Simulation summary

With r²SCAN, we obtain for pentlandite nonacobalt octasulfide a Re(ε) at 633 nm of 7.0 and an optical dielectric constant (imaginary part, 633 nm) of 28.